DFT results

DFT-HSE06 gives ordered Sr0.5Ca0.5TiO3 (space group Imm2) (remark: doubtful: it includes the strain energy of another functional's geometry) a formation energy referenced to the Imma phases of CaTiO3 and SrTiO3 of 9.248 meV atom⁻¹.